First-principles data

Crystal & Space group & Functional & Theoretical E_gap [eV] \\
\hline
tetragonal CsRbCd2Bi2 & #99 & DFT-HSE06 & 0.00 \\
monoclinic Zn6Te5S & #8 & DFT (LDA) & 0.94 \\